formula; symmetry; case; method; remark; result
rhombohedral Tl3TeO3F3; R3; -; DFT-PBEsol; doubtful; mh* (harmonic average over directions) 3.739 mₑ
tetragonal LiCd2GaTe4 (lithium cadmium gallium telluride); I-4; -; DFT (LDA); -; "single-crystal elastic constant C13 32.31 GPa; single-crystal elastic constant C33 50.90 GPa; single-crystal elastic constant C44 16.79 GPa; Hill-averaged Poisson ratio 0.341; isotropic aggregate VP 3.241 km/s; transverse acoustic velocity vT in polycrystalline form 1.591 km/s"
monoclinic Sn2PtSe6 (tin platinum selenide); C2/m; under biaxial strain of -1% in the (001) plane; DFT-HSE06; -; calculated Eg 1.1 eV
rhombohedral ordered In0.4Ga0.6As0.4Sb0.6; R3m; -; DFT-r2SCAN; -; "crystal density 5.496 g/cm3; mean nearest-neighbour distance 2.612 Å; lattice parameter along the a axis 4.331 Å; lattice parameter c 53.22 Å; mean distance between the arsenic site and the 4 closest atoms 2.606 Å"
monoclinic intermetallic Hf2Mo; C2/m; keeping the Ti2Mo lattice; DFT-HSE06; -; density of electronic states g(E) within roughly 0.2 eV on either side of the Fermi level 0.608 states/eV per atom
rhombohedral Y3Mn3Zn2N2 (yttrium manganese zinc nitride); R-3m; -; DFT-PBEsol; -; volume 16 Å3/atom
rhombohedral ordered Mg0.2Hg0.8S0.4Se0.6; R3m; under biaxial strain of -1.5% in the (0001) plane; BEEF-vdW; -; "strain energy per atom 3.050 meV atom⁻¹; average in-plane stress (tensile positive) -1.103 GPa"
cubic intermetallic Zn2Sr; Fd-3m; -; DFT-PBEsol; -; "crystal density 5.584 g/cm3; mean nearest-neighbour distance 3.006 Å; lattice parameter along the a axis 8.039 Å; mean distance between the strontium site and the 16 closest atoms 3.370 Å"